Calculated properties

With GGA-PBEsol, we obtain for V3FeO6 (#146) (remark: doubtful: it relaxed to a cell whose proportions differ from the given one's by over 8%) a net moment of 0.1 μB per atom.
With MACE-MPA-0 (machine-learned potential), we obtain for Ta4AlC2As (#187) a volume of 14 Å³ per atom.
Calculations on Li4OBr2 (#139) with HSE yield a computed band gap of 6.0 eV.
With GGA-PBEsol, we obtain for ZnHg3Se4 (#38) a highest zone-centre vibration of the computed cell of 196.6 cm⁻¹ and an energy of mixing from HgSe and ZnSe in the P42/mnm structure of 17.92 meV/atom.